{"formula": "CsYIn2I4Br2", "sg": "P1", "case": "+2% [001] uniaxial strain, lateral dimensions fixed", "xc": "r2SCAN", "computed smallest direct gap [eV]": 2.995}
{"formula": "Mg2InAl3O8", "sg": "R-3m", "xc": "HSE06", "computed smallest direct gap [eV]": 5.428}